V_O plus 2 N replacing 2 neighboring O, near the a-HfO2/a-In2O3 heterointerface (0.6 Å into the amorphous In2O3 from interface 1) was studied in DFT (r2SCAN) (remark: one site in one model; one charge is only metastable; the glass itself may hold the carrier; the defect moves or rebonds away from this site; a nearby site is lower; a lower state of another sort isn't counted; includes a wider rearrangement of the stack; an unsure charge correction; the same calculation in HSE06 missed its lab check), where its Fermi level above the amorphous In2O3 VBM at which charge states +4 and +3 have equal formation energy equals -0.18 eV.